Calculated properties

DFT (r2SCAN) gives Rb3Rh4F16 [P-4m2] a maximum atomic magnetic moment μ_max of 0.14 μ_B, a saturation magnetization of 0.03 T, an unsigned degree of spin polarisation at EF of 98 % and an energetic preference for ferromagnetism over the lowest-lying alternative ordering of 10 meV per magnetic atom. DFT (r2SCAN) predicts that FeNiSi [Pnma] has a maximum atomic magnetic moment μ_max of 2.33 μ_B, a saturation magnetization of 0.00 T, an unsigned degree of spin polarisation at EF of 0.00 % and an energetic preference for ferromagnetism over the lowest-lying alternative ordering of -48 meV per magnetic atom. DFT (r2SCAN) gives Ti5Co5Sn2C3 [I4/mmm] (remark: the magnetic order is undecided) a maximum atomic magnetic moment μ_max of 1.28 μ_B, a saturation magnetization of 0.00 T, an unsigned degree of spin polarisation at EF of 0.00 % and an energetic preference for ferromagnetism over the lowest-lying alternative ordering of -18 meV per magnetic atom. DFT (r2SCAN) predicts that Co₁₄Ni [P4₂/mnm, #136] has a maximum atomic magnetic moment μ_max of 2.04 μ_B, a saturation magnetization of 1.91 T, an unsigned degree of spin polarisation at EF of 77 % and an energetic preference for ferromagnetism over the lowest-lying alternative ordering of 126 meV per magnetic atom. DFT (r2SCAN) predicts that ReSi₂O₆ [P3̄1m, #162] has a maximum atomic magnetic moment μ_max of 1.53 μ_B, a saturation magnetization of 0.00 T and an energetic preference for ferromagnetism over the lowest-lying alternative ordering of -35 meV per magnetic atom. DFT (r2SCAN) predicts that La2Co3CuGe4 [P-4m2] has a maximum atomic magnetic moment μ_max of 1.64 μ_B, a saturation magnetization of 0.00 T, an unsigned degree of spin polarisation at EF of 0.00 % and an energetic preference for ferromagnetism over the lowest-lying alternative ordering of -5 meV per magnetic atom. DFT (r2SCAN) gives Ti₃MnFe₂N [Fd3̄m, #227] a maximum atomic magnetic moment μ_max of 2.16 μ_B, a saturation magnetization of 0.50 T, an unsigned degree of spin polarisation at EF of 38 % and an energetic preference for ferromagnetism over the lowest-lying alternative ordering of 70 meV per magnetic atom. r2SCAN+U+rVV10 predicts that Fe₂O₃·5H₂O [C2, #5] has a maximum atomic magnetic moment μ_max of 3.67 μ_B, a saturation magnetization of 0.00 T and an energetic preference for ferromagnetism over the lowest-lying alternative ordering of -300 meV per magnetic atom. DFT (r2SCAN) predicts that ReMn₂GeC [P4/mmm, #123] has a maximum atomic magnetic moment μ_max of 2.89 μ_B, a saturation magnetization of 0.00 T, an unsigned degree of spin polarisation at EF of 0.00 % and an energetic preference for ferromagnetism over the lowest-lying alternative ordering of -96 meV per magnetic atom. DFT (r2SCAN) gives Fe2CuGe [P4/mmm] (remark: the magnetic order is undecided) a maximum atomic magnetic moment μ_max of 2.82 μ_B, a saturation magnetization of 1.23 T, an unsigned degree of spin polarisation at EF of 1 % and an energetic preference for ferromagnetism over the lowest-lying alternative ordering of 0.0 meV per magnetic atom. DFT (r2SCAN) gives V₄CoGa₃ [P4̄m2, #115] (remark: the magnetic order is undecided) a maximum atomic magnetic moment μ_max of 1.26 μ_B, a saturation magnetization of 0.12 T, an unsigned degree of spin polarisation at EF of 4 % and an energetic preference for ferromagnetism over the lowest-lying alternative ordering of -39 meV per magnetic atom. DFT (r2SCAN) gives AgGaSiO₅ [P2, #3] (remark: the magnetic order is undecided) a maximum atomic magnetic moment μ_max of 0.56 μ_B and a saturation magnetization of 0.03 T.